{"compound": "GaAl₅PAs₅", "space_group": "P3m1", "system": "-1.5% (0001) biaxial strain", "method": "GFN1-xTB (tight binding)", "strain energy [meV atom⁻¹]": 3.938, "half-trace of the in-plane stress tensor (compression negative) [GPa]": -2.240}
{"compound": "Hf2TiCN2", "space_group": "P3m1", "system": "+0.5% biaxial strain in the (11-20) plane", "method": "SevenNet-l3i5 (machine-learned potential)", "strain energy [meV atom⁻¹]": 0.729, "half-trace of the in-plane stress tensor (compression negative) [GPa]": 2.042}
{"compound": "MnFePtCo", "space_group": "P4mm", "system": "-3% [001] uniaxial strain", "method": "CHGNet 0.3.0 (machine-learned potential)", "strain energy [meV atom⁻¹]": 1.739, "uniaxial stress (tension positive) [GPa]": -1.188}
{"compound": "Sr₂TiSnO₆", "space_group": "Fm3̄m", "system": "+1% [110] uniaxial strain", "method": "DFT-PBEsol", "strain energy [meV atom⁻¹]": 0.862, "uniaxial stress (tension positive) [GPa]": 2.427}
{"compound": "K₄BePAs", "space_group": "R3m", "system": "[11̄00], [0001] shear strain component = +2.25%", "method": "PET-MAD-S 1.6 (machine-learned potential)", "strain energy [meV atom⁻¹]": 0.251, "tangential stress [GPa]": 0.108}
{"compound": "MnFe₂Pt₂Ni₇", "space_group": "Pmmm", "system": "+2% [001] uniaxial strain", "method": "PET-OMat-S (machine-learned potential)", "strain energy [meV atom⁻¹]": 2.288, "uniaxial stress (tension positive) [GPa]": 3.120}
{"compound": "zinc sulphide", "space_group": "P3m1", "system": "-2.4% (0001) biaxial strain", "method": "MACE-MPA-0 (machine-learned potential)", "strain energy [meV atom⁻¹]": 11.42, "half-trace of the in-plane stress tensor (compression negative) [GPa]": -3.914}
{"compound": "lonsdaleite (carbon)", "space_group": "P6₃/mmc", "system": "+0.8% (0001) biaxial strain", "method": "SevenNet-0 (machine-learned potential)", "strain energy [meV atom⁻¹]": 2.307, "half-trace of the in-plane stress tensor (compression negative) [GPa]": 7.943}
{"compound": "FeCo₃", "space_group": "P4/mmm", "system": "+2% biaxial strain parallel to (001), zero out-of-plane strain", "method": "MEAM (force field)", "strain energy [meV atom⁻¹]": 11.11, "half-trace of the in-plane stress tensor (compression negative) [GPa]": 7.453}
{"compound": "SrCdZnAs₂", "space_group": "P3m1", "system": "+3% (0001) biaxial strain", "method": "r2SCAN+D4", "strain energy [meV atom⁻¹]": 14.82, "half-trace of the in-plane stress tensor (compression negative) [GPa]": 3.113}
{"compound": "MnFeNi₂", "space_group": "I4̄m2", "system": "-0.75% [100] uniaxial strain", "method": "PET-OMat-S (machine-learned potential)", "remark": "not the ground state", "strain energy [meV atom⁻¹]": 0.280, "uniaxial stress (tension positive) [GPa]": -1.049}
{"compound": "CsLaAl₂Ge₂", "space_group": "Pmm2", "system": "-1.2% (001) biaxial strain", "method": "DFT-PBE", "remark": "doubtful", "strain energy [meV atom⁻¹]": 2.374}
{"compound": "CdZn2S3", "space_group": "P3m1", "system": "-3.6% uniaxial strain along [1-100], other dimensions held", "method": "PET-OMat-S (machine-learned potential)", "strain energy [meV atom⁻¹]": 8.811, "uniaxial stress (tension positive) [GPa]": -3.620}
{"compound": "In₂BSbAs₂", "space_group": "Imm2", "system": "-1.5% (001) biaxial strain", "method": "DFT-PBEsol", "strain energy [meV atom⁻¹]": 3.748, "half-trace of the in-plane stress tensor (compression negative) [GPa]": -1.641}
{"compound": "Cu₄BiAs₃S₄", "space_group": "Pm", "system": "-0.8% (001) biaxial strain", "method": "DFT-PBEsol", "strain energy [meV atom⁻¹]": 1.034, "half-trace of the in-plane stress tensor (compression negative) [GPa]": -0.913}
{"compound": "ordered Al₀.₅Ga₀.₅P", "space_group": "P4̄m2", "system": "-1% (001) biaxial strain", "method": "PET-OMat-S (machine-learned potential)", "strain energy [meV atom⁻¹]": 1.724, "half-trace of the in-plane stress tensor (compression negative) [GPa]": -1.334}
{"compound": "Zn₃S₂Se", "space_group": "C222", "system": "-2.4% [010] uniaxial strain", "method": "DFT-PBE", "strain energy [meV atom⁻¹]": 3.508, "uniaxial stress (tension positive) [GPa]": -2.145}
{"compound": "Au₃PdCu₄Sn₄", "space_group": "Amm2", "system": "-2.25% uniaxial deformation along [100], cell otherwise fixed", "method": "DFT-PBEsol", "remark": "doubtful", "strain energy [meV atom⁻¹]": 5.972}
{"compound": "Sc₅In₂N₇", "space_group": "I4/mmm", "system": "+0.75% [001] uniaxial strain", "method": "DFT-PBE", "strain energy [meV atom⁻¹]": 0.463, "uniaxial stress (tension positive) [GPa]": 1.796}
{"compound": "ordered Hf₀.₅Zr₀.₅GeO₄", "space_group": "P2", "system": "-0.5% (100) biaxial strain", "method": "DFT-PBEsol", "strain energy [meV atom⁻¹]": 0.402, "half-trace of the in-plane stress tensor (compression negative) [GPa]": -1.048}
{"compound": "Na2MoO4", "space_group": "Fd-3m", "system": "+0.75% biaxial strain in the (111) plane", "method": "DFT-PBE", "strain energy [meV atom⁻¹]": 0.311, "half-trace of the in-plane stress tensor (compression negative) [GPa]": 0.681}
{"compound": "ordered Cd₀.₅Zn₀.₅S", "space_group": "P3m1", "system": "-4.5% (0001) biaxial strain", "method": "DFT (r2SCAN)", "strain energy [meV atom⁻¹]": 34.44, "half-trace of the in-plane stress tensor (compression negative) [GPa]": -5.738}
{"compound": "WGeSiO₆", "space_group": "P2", "system": "+3% uniaxial deformation along [001], cell otherwise fixed", "method": "MACE-MPA-0 (machine-learned potential)", "strain energy [meV atom⁻¹]": 4.262, "uniaxial stress (tension positive) [GPa]": 2.697}
{"compound": "ordered In₀.₂₅Ga₀.₇₅As₀.₅Sb₀.₅", "space_group": "P3m1", "system": "+2.4% (0001) biaxial strain", "method": "DFT-PBE", "strain energy [meV atom⁻¹]": 10.23, "half-trace of the in-plane stress tensor (compression negative) [GPa]": 2.298}